Calculated properties

gaseous H2CS, name: thioformaldehyde; binary-encounter-Bethe (BEB) theory on G0W0 levels//ωB97X-D3(BJ) (remark: not checked against measurements); electron energy at the peak of the ionisation cross section 64 eV
InN (indium nitride), Ba at the In position (Ba_In); DFT-r2SCAN; number of unpaired electrons in the 0 charge state 1; on-site magnetic moment of Ba in the 0 charge state, integrated over the PAW sphere 0.04 Bohr magnetons
aqueous In-N scission with OH⁻ as the etching species (InCl2(H2O)-NH2 cluster for InN), 3 further explicit waters, etchant at 1 mol/L, hydrolysis; r2SCAN-D4/SMD//B3LYP-D4 (remark: this method missed its lab check; includes the metal's uptake of water; the metal may hold too few waters); relative free energy of the product complex (PC) at 25 °C, with the sum of the isolated reactants set to zero -25.5 kJ/mol
pristine NiAl(110), ordered monolayer of the thiol C12H26S (R-SH → RS* + ½ H2, R = dodecyl), 3.46 molecules per nm², 2 per cell; rev-vdW-DF2 (remark: not checked against measurements); average reaction energy per adsorbate (uncoated surface and gas as reference, negative = favourable) -2.13 eV; areal reaction energy ΔE/A (uncoated surface and gas as reference, ΔE < 0 favorable) -7.4 eV/nm²; work function of the unfunctionalized surface 4.92 eV
CHC(O)CCHO on Ir(100); rev-vdW-DF2 (remark: this method missed its lab check); energy of formation from CH4(g), H2O(g) and H2(g) 3.97 eV
amorphous oxide of Ga and Zn in the atomic ratio 1:5, Ga atom (bonded to 4 O; 3.73 Å from the defect) at interstitial H (charge +1; as a hydroxyl; nearest metals Zn at 2.4 Å, Zn at 2.5 Å, Zn at 2.5 Å, Zn at 2.6 Å and Zn at 2.8 Å); HSE06 on r2SCAN geometries (remark: such values missed their lab check; a learned potential made the glass; includes a lasting rearrangement of the glass); ⁷¹Ga quadrupole coupling constant (C_Q) -14.8 MHz
a regular Si-N bond near the interface of nitrided SiO2 on the polar faces of 4H-SiC, 0.3 Å into the amorphous SiO2 from interface 1, the Si face, (0001), of 4H-SiC against nitrided SiO2, total charge 0, reaction: Si-N + HF → Si-F + H-N; DFT-r2SCAN (remark: one path at one site in one model; an end point may not be fully relaxed; more than one step, with one saddle converged; the path dips below its start; not checked against measurements); activation energy of the forward reaction 1.22 eV
W2N (ditungsten nitride) in I4_1/amd, tetragonal, isolated 0.43 nm thick (100) slab, 2 atomic layers; RPBE on rescaled r2SCAN geometries (remark: this method missed its lab check on elements' work functions); work function 4.12 eV
NO adsorbed on Al/Ru-terminated RuAl(110); detailed balance with unit sticking on r2SCAN+rVV10//rev-vdW-DF2 (remark: the same calculation in rev-vdW-DF2 missed its lab check on binding energies; the slab's lower magnetic state isn't used); log10 of the desorption rate constant in s⁻¹ at 200 °C -13.7; log10 of the desorption rate constant in s⁻¹ at 300 °C -8.6; log10 of the desorption rate constant in s⁻¹ at 400 °C -5.0
the reaction MoH2(EtCp)2* → MoH2(cyclo[C(CHCH3)CHCHCHCH])(EtCp)* + H* on Mo(110) precovered with 9.1 O per nm², 1.75 nm² cell; harmonic transition-state theory on r2SCAN+rVV10//rev-vdW-DF2 (remark: the same calculation in rev-vdW-DF2 missed its lab check on clean surfaces' barriers; an adsorbate's ring lies on the surface, and has nearly left its metal; may be too fast, as any rise to the separated fragments isn't counted); base-10 logarithm of the forward reaction rate constant in s⁻¹ at 200 °C 9.0; base-10 logarithm of the forward reaction rate constant in s⁻¹ at 300 °C 9.6; base-10 logarithm of the forward reaction rate constant in s⁻¹ at 400 °C 9.9
m-zirconia, Ta-C pair (Ta_Zr–C_O), charge 0, spin 1/2, on the O site with 4 Zr at a mean 2.21 Å, about C1 symmetry, nucleus: Ta with 6 O at 1.95 to 2.28 Å and 1 C at 2.04 Å, part of the defect, 2.04 Å from the atom with the most spin; PBEsol on HSE06 geometries (remark: this charge is never the stable one); Voronoi atomic spin population ρ -0.002 electrons
reaction NiCl2(g) + 3 SiH2I2(g) → NiSi(s) + 1/2 SiCl4(g) + 3/2 SiI4(g) + 3 H2(g); ωB97M(2) with measured sublimation enthalpies and rev-vdW-DF2's formation energy of the solid (remark: the same calculation in ωB97M-V missed its lab check); 298 K reaction enthalpy -3.78 eV
reaction Rh(EtCp)* → Rh* + (EtCp)* on Rh(100); optB88-vdW//rev-vdW-DF2 (remark: this method puts whole depositions too far uphill); surface reaction energy ΔE, each adsorbate in its own cell -0.24 eV
amorphous multicomponent oxide with In, Ga and Zn cations in a mole ratio of 2:1:2, O atom (bonded to 2 In and 2 Ga; 2.79 Å from the defect) at an O vacancy holding one H (charge +1; as H on metal; the missing O was bonded to 2 In and 1 Zn; nearest metals In at 2.1 Å, Zn at 2.5 Å, Zn at 2.6 Å, In at 2.7 Å and Zn at 3.2 Å); DFT-r2SCAN (remark: not checked against measurements; a learned potential made the glass; without the cell's charged background, about 0.2 eV higher per unit of positive charge; with the core hole its sign may differ); initial-state O 1s binding energy relative to the average for oxygen in the defect-free film 0.75 eV; initial-state O 1s core-level shift (CLS) from the same atom's binding energy in the pristine structure -0.04 eV
cubic diamond (carbon), substitutional Ga (Ga_C), charge +1, spin 1, about C3v symmetry, nucleus: C with 3 C at 1.51 Å and 1 Ga at 1.76 Å, 2.95 Å from the atom with the most spin; DFT-HSE06 (remark: probably depends on the cell's size); A(¹³C) principal value (smallest in magnitude) -3.55 MHz; intermediate-magnitude principal value of the ¹³C hyperfine tensor -3.55 MHz; A(¹³C) principal value (largest in magnitude) -5.50 MHz; core contribution to A_iso(¹³C) -0.69 MHz
amorphous oxide of In and Ga in the atomic ratio 1:5, Ga atom (bonded to 5 O at 1.90 to 2.03 Å) (the higher in coupling of 2 such), defect-free, quenched sample 3; HSE06 on r2SCAN geometries (remark: such values missed their lab check; a learned potential made the glass); ⁷¹Ga quadrupole coupling constant (C_Q) -15.3 MHz
reaction C6H6* → cyclo[CCHCHCHCHCH]* + H* on Si/Ti-terminated C54-TiSi2(131) (axes a < b < c); r2SCAN+rVV10//rev-vdW-DF2 (remark: not checked against measurements); surface reaction energy ΔE, each adsorbate in its own cell 0.12 eV
amorphous In-Ga-Zn oxide (In:Ga:Zn = 2:1:3), O atom (bonded to 3 In and 1 Ga; 3.00 Å from the defect) at an O vacancy holding one H (charge -1; as H on metal; the missing O was bonded to 1 Ga and 3 Zn; nearest metals Ga at 1.8 Å, Zn at 1.9 Å, Zn at 2.5 Å, Zn at 2.9 Å and Zn at 3.3 Å); HSE06 on r2SCAN geometries (remark: such values missed their lab check; a learned potential made the glass; it may ionize in a larger cell; metals trap two of the electrons, and in HSE06 such forms are almost never as stable as charge +1; the sign means little, as η is near 1); ¹⁷O NMR quadrupolar coupling parameter C_Q 2.00 MHz
amorphous In-Ga-Zn oxide (In:Ga:Zn = 3:1:1), O atom (bonded to 3 In and 1 Ga at 2.02 to 2.58 Å), defect-free, quenched sample 8; DFT-r2SCAN (remark: such values missed their lab check; a learned potential made the glass); ¹⁷O NMR quadrupolar coupling parameter C_Q 4.02 MHz; asymmetry parameter of the nuclear quadrupole interaction 0.50
Ta5N6 in P6_3/mcm, hexagonal, Zr at the Ta position (Zr_Ta), the lowest of the inequivalent sites; DFT-r2SCAN (remark: not checked against measurements; the ideal crystal is unstable in this method); heat of solution of zirconium (references: bulk Zr and bulk Ta) -1.78 eV
diamond cubic Si in Fd-3m, Al on Si's site next to interstitial C, net spin 1 μB at charge 0 and 0 μB at charge -1, in a metastable form at charge -1; HISS (remark: such values missed their lab check); full width at half maximum of the emission band at 0 K for hole capture at charge -1 0.16 eV
low-cristobalite SiO2(101) with 4.9 NH2 per square nanometre, etch step (*O)SiF3 + HF(g) + HF(g) → *OH + HF(g) + SiF4(g) (HF breaking the last Si-O back bond, with a second HF as the proton's relay; once the site has reacted with 2 HF), 1.63 nm² cell; RPBE//r2SCAN+rVV10 (remark: not checked against measurements; a better way to the gas may need less; the surface is metastable, as it has a lower form); E_des (both gaseous products together) 0.23 eV
additional Cl atom in a-Ta50C25N25, mean over cells, without zero-point energy; RPBE on rescaled r2SCAN geometries (remark: not checked against measurements; a site's energy may be too low, if the glass itself settled; a most stable site has a host atom moved to another place, and a lower one may have been missed; the glass itself settled at a site, which makes this unsure; a learned potential made the glass); solution energy per atom at the energetically most favourable site, relative to Cl2(g) -0.20 eV
clean TiN(100) surface, surface Ti atom (bonded to H and 5 N; 0.1 Å above the adsorbate-free surface's top heavy atom) beside the adsorbed product of the step H2S → SH* + H* (H2S dissociates at a bond to H), coverage 0.86 per nm²; r2SCAN+rVV10 (remark: the product may have lower forms); Ti-H bond distance 1.76 Å; minimum bond distance r_min(Ti–N) 2.09 Å; largest bond length d(Ti–N) 2.22 Å